{"compound": "chain-C6(ad) → CCCC(ad) + C2(ad) on the Co–Si termination of CoSi(100)", "system": "chain-C6: a chain of bare carbon atoms", "method": "harmonic transition-state theory on rev-vdW-DF2", "remark": "this method missed its lab check on barriers; the barrier may be far too high, as the path may not begin at the reactant's lowest pose", "log10 of the forward rate constant in s⁻¹ (200 °C)": 2.3, "log10 of the forward rate constant in s⁻¹ (300 °C)": 4.0, "log10 of the forward rate constant in s⁻¹ (400 °C)": 5.2, "log10 of the backward rate constant in s⁻¹ (300 °C, per site at unit coverages)": 8.7}
{"compound": "decomposition of surface-bound O2 to 2 surface-bound oxygen atoms on Rh(111) already carrying 4.0 Cl per nm²", "system": "1.01 nm² cell", "method": "harmonic transition-state theory on r²SCAN+rVV10//rev-vdW-DF2", "remark": "the same calculation in rev-vdW-DF2 missed its lab check on clean surfaces' barriers; the slab's lower magnetic state isn't used", "log10 of the forward rate constant in s⁻¹ (200 °C)": 10.5, "log10 of the forward rate constant in s⁻¹ (300 °C)": 10.9, "log10 of the forward rate constant in s⁻¹ (400 °C)": 11.2, "log10 of the backward rate constant in s⁻¹ (300 °C, per site at unit coverages)": -9.4}
{"compound": "Langmuir–Hinshelwood step Si2H6* + F* → SiH3SiH2* + HF* on the (110) surface of Mo precovered with 7.1 F per nm²", "system": "1.12 nm² cell", "method": "harmonic transition-state theory on optB88-vdW//rev-vdW-DF2", "remark": "the same calculation in rev-vdW-DF2 missed its lab check on clean surfaces' barriers; the layer rearranges into a higher form than its reference, and a lower one may exist; an adsorbate has partly split; an adsorbed state may be short-lived; it may split as it lands", "log10 of the forward rate constant in s⁻¹ (200 °C, per site at unit coverages)": -3.0, "log10 of the forward rate constant in s⁻¹ (300 °C, per site at unit coverages)": 0.0, "log10 of the forward rate constant in s⁻¹ (400 °C, per site at unit coverages)": 2.1}
{"compound": "NH2* dissociation to NH* and H* on C54-phase TiSi2(131) with mixed Si/Ti termination (indexed with a < b < c)", "method": "harmonic transition-state theory on r²SCAN+rVV10//rev-vdW-DF2", "remark": "the same calculation in rev-vdW-DF2 missed its lab check on barriers", "log10 of the forward rate constant in s⁻¹ (200 °C)": 2.4, "log10 of the forward rate constant in s⁻¹ (300 °C)": 4.3, "log10 of the forward rate constant in s⁻¹ (400 °C)": 5.6, "log10 of the backward rate constant in s⁻¹ (300 °C, per site at unit coverages)": -0.5}
{"compound": "elementary step CH3C(CH2)C(CH2)(CH3)O* + O* → CH3C(CH2)(O)C(CH2)CH2* + OH* on Ru(10-11)", "method": "harmonic transition-state theory on RPBE//rev-vdW-DF2", "log10 of the forward rate constant in s⁻¹ (200 °C, per site at unit coverages)": -2.5, "log10 of the forward rate constant in s⁻¹ (300 °C, per site at unit coverages)": 0.2, "log10 of the forward rate constant in s⁻¹ (400 °C, per site at unit coverages)": 2.1, "log10 of the backward rate constant in s⁻¹ (300 °C, per site at unit coverages)": 2.5}
{"compound": "elementary step *SiCl → *Cl + *Si on the Si-terminated tetragonal MoSi2(112) surface", "method": "harmonic transition-state theory on r²SCAN+rVV10//rev-vdW-DF2", "remark": "the same calculation in rev-vdW-DF2 missed its lab check on barriers; the surface itself rearranges; the saddle has no imaginary mode on a rigid slab; the saddle is mainly another motion than the bond's breaking", "log10 of the forward rate constant in s⁻¹ (200 °C)": 7.2, "log10 of the forward rate constant in s⁻¹ (300 °C)": 8.1, "log10 of the forward rate constant in s⁻¹ (400 °C)": 8.8}
{"compound": "decomposition of surface-bound CFC(O)O to surface-bound CC(O)O and fluorine adatom on Ir(111)", "method": "harmonic transition-state theory on RPBE//rev-vdW-DF2", "log10 of the forward rate constant in s⁻¹ (200 °C)": 7.1, "log10 of the forward rate constant in s⁻¹ (300 °C)": 8.2, "log10 of the forward rate constant in s⁻¹ (400 °C)": 8.9, "log10 of the backward rate constant in s⁻¹ (300 °C, per site at unit coverages)": 6.6}
{"compound": "cleavage of a bond to H in SiH2N(C(CH3)(NCH3))(CH3)* forming SiHN(C(CH3)(NCH3))(CH3)* and H* on copper (111)", "method": "harmonic transition-state theory on optB88-vdW//rev-vdW-DF2", "remark": "the same calculation in rev-vdW-DF2 missed its lab check on barriers", "log10 of the forward rate constant in s⁻¹ (200 °C)": 7.2, "log10 of the forward rate constant in s⁻¹ (300 °C)": 8.3, "log10 of the forward rate constant in s⁻¹ (400 °C)": 9.1, "log10 of the backward rate constant in s⁻¹ (300 °C, per site at unit coverages)": 11.0}